Formula & Method & Remark & Adatom–Cu bond length (shortest) at the lowest-barrier diffusion transition state [Å] & Elevation above the unadsorbed surface's outermost atom at the activated state of the easiest hop [Å] & QTAIM (Bader) charge at the saddle point of the lowest-barrier hop [e] & Hirshfeld spin moment (absolute value) of the diffusing adatom at the top of the lowest hopping barrier [Bohr magnetons] \\
\hline
Cu adatom (single) on Cu(111), top layer Cu_3Zr in composition & r2SCAN+rVV10 & the added element's arrangement is assumed & 2.27 & 1.51 & -0.40 & 0.00 \\